First-principles data

amorphous InGaZnO_x (In/Ga/Zn molar ratio 1/1/2), In atom (bonded to 6 O at 2.11 to 2.39 Å), pristine, quenched model 7 | LAK on r²SCAN geometries (remark: such values missed their lab check, which had only other elements; a learned potential made the glass) | ¹¹⁵In quadrupolar coupling constant C_Q: -131 MHz
clean GaN(10-10) surface, N atom (bonded to H and 2 C, and to Ga of the surface; donating an H bond to N) of intact adsorbed HNMe2, at a coverage of 1.01/nm² | r²SCAN ΔSCF on r²SCAN+rVV10 geometries (remark: not checked against measurements) | N 1s core-electron binding-energy shift relative to N with H and 2 C neighbours in gas-phase HNMe2: 0.46 eV | initial-state part of the N 1s shift (relative to N bonded to H and 2 C in gaseous HNMe2): 2.61 eV | final-state (screening) part of the N 1s shift (relative to N bonded to H and 2 C in gaseous HNMe2): -2.15 eV
Nb<sub>3</sub>Al (Pm-3n, cubic), freestanding 0.92-nm-diameter nanowire oriented along the [110] direction, 28-atom Al<sub>7</sub>Nb<sub>21</sub> repeat unit | PBEsol on rescaled r²SCAN geometries (remark: this method missed its lab check on elements' work functions) | work function: 3.59 eV
adsorbate-free (0001) surface of the α polymorph of Al<sub>2</sub>O<sub>3</sub>, band of the Al-O stretch of O bonded to Al and Hf (one mode per cell) at the reacting site after the step HfCl3* → HfCl2* + Cl* (earlier: HfCl4 dissociates at its bond to Cl), lateral cell size 1.4 nm² | rev-vdW-DF2 (remark: such values missed their lab check in r2SCAN+rVV10; other bonds also changed, which the equation doesn't show; the product may have lower forms; less sure, as it couples to atoms that were held) | band position (harmonic approximation): 792 cm^-1
surface step CHCHCHCHC* + O* → CCHCHCHC* + OH* on the (111) face of platinum | RPBE//rev-vdW-DF2 | E<sub>TS</sub> − E<sub>IS</sub>, with the reactants adsorbed separately as the initial state: 1.29 eV
NH<sub>2</sub>/NH-terminated β-Si<sub>3</sub>N<sub>4</sub>(0001) (6.0 NH<sub>2</sub>/nm², 6.0 NH/nm²), etch step (*N)2(*NH)SiCl + HCl(g) → (*N)(*NH)SiCl2 + *NH (HCl breaking the Si-N back bond (to *N)), periodic slab with a lateral area of 1.50 nm² | r²SCAN+rVV10 (remark: a proton is already shared or passed in the adsorbed state; the saddle covers only part of the step) | vibrational zero-point correction to ΔE‡ with respect to the pre-reaction adsorption complex: -0.02 eV
amorphous InGaZnO_x (In/Ga/Zn molar ratio 2/1/2), Zn atom (bonded to 4 O; 2.72 Å from the defect) at an O vacancy holding two H (charge +2; as one H on metal and a hydroxyl; the missing O was bonded to 1 In, 1 Ga and 1 Zn; nearest metals Ga at 1.7 Å, In at 2.3 Å, Zn at 2.4 Å, In at 3.3 Å and Zn at 3.4 Å) | HSE06 on r²SCAN geometries (remark: such values missed their lab check; a learned potential made the glass) | ⁶⁷Zn quadrupole coupling constant (C_Q): 10.7 MHz
amorphous InGaO_x (In/Ga = 1/5), Ga atom (neighbours O at 1.86, 1.89 and 1.93 Å; H at 1.53 Å; nearest metal Ga at 3.12 Å; 1.53 Å from the defect) at interstitial H (charge -1; as H on metal; nearest metals Ga at 1.5 Å, Ga at 2.7 Å, Ga at 2.8 Å, Ga at 2.9 Å and Ga at 3.1 Å) | LAK ΔSCF on r²SCAN geometries (remark: not checked against measurements; a learned potential made the glass; usually not the lowest form at this charge; without the cell's charged background, about 0.2 eV higher per unit of positive charge) | core-electron binding energy shift ΔCEBE of Ga 2p from the Ga mean in the defect-free film: -0.19 eV